When Ga2Te2ICl [Cm] is calculated with r2SCAN+rVV10 shifted to the HSE06 gap, the calculated blueshift of the absorption onset from the bandgap is 0.53 eV, the direct absorption edge (α = 10 μm⁻¹) is 3.26 eV, the direct optical absorption coefficient α at λ = 589 nm is 0.97 per μm and the ideal solar conversion efficiency of a 0.5 micron thick PV cell without phonon-assisted absorption is 14.5 %.
We ran r²SCAN on PdDyAs [Pnma] and found that its optical dielectric constant (real part, 633 nm) is 15 and its imaginary part of the dielectric function at 633 nm is 18.
We ran r²SCAN on ZnPtScY [F-43m] and found that its average volume per atom is 19.9 Å³/atom.
When Cu3GeSe2S2 [Fmm2] is calculated with r²SCAN, the reflectance at 450 nm is 22 %, the reflectance at 550 nm is 24 %, the reflectance at 633 nm is 24 % and the reflectance at 650 nm is 24 %.
We ran r²SCAN on β-NaFeO2-type InLiS2 and found that its electric field gradient Vzz at Li is 0.014 ×10²¹ V/m², its Li quadrupolar asymmetry parameter ηQ is 0.71, its abs(CQ) for Li is 0.013 MHz, its position of the highest-frequency peak in the lithium NQR spectrum is 0.007 MHz, its electric field gradient Vzz at In is 0.74 ×10²¹ V/m² and its In quadrupolar asymmetry parameter ηQ is 0.85.
We ran r²SCAN on AlGa2Pd4Y [R-3m] and found that its average volume per atom is 16.7 Å³/atom.
When GaAuHf4C2 [P-6m2] is calculated with r²SCAN, the absorptive part of the interband relative permittivity at 0.5 eV is 30, the absorptive part of the interband relative permittivity at 0.75 eV is 36, the absorptive part of the interband relative permittivity at 1 eV is 32, the absorptive part of the interband relative permittivity at 1.25 eV is 21, the absorptive part of the interband relative permittivity at 1.5 eV is 21 and the absorptive part of the interband relative permittivity at 2 eV is 13.
When Ba5Sr5Bi6 [Amm2] is calculated with r2SCAN+rVV10, the elastic tensor component C11 is 43.8 GPa, the elastic tensor component C12 is 11.6 GPa, the elastic tensor component C13 is 11.1 GPa, the elastic tensor component C22 is 66.9 GPa, the elastic tensor component C23 is 20.7 GPa and the elastic tensor component C33 is 69.4 GPa.
When O [P42/mnm] is calculated with r2SCAN+rVV10, the electron mass m* in the basal (ab) plane is 3.0 m_e and the effective mass of electrons along the crystallographic c axis is 33 m_e.
We ran r²SCAN on Heusler AlZrCo2 and found that its optical dielectric constant (real part, 633 nm) is 10 and its imaginary part of the dielectric function at 633 nm is 18.
When TiTaMoRu [F-43m] is calculated with r²SCAN, the average Bader volume of Ti is 9.6 Å³, the average Bader volume of Ta is 14.7 Å³, the average Bader volume of Mo is 18.0 Å³ and the average Bader volume of Ru is 19.9 Å³.
When Sc2HfCo [Pnma] is calculated with r²SCAN, the L* (CIELAB colour) is 78, the CIE a* is 1, the colour coordinate b* is 1 and the C* value in CIELAB color space is 2.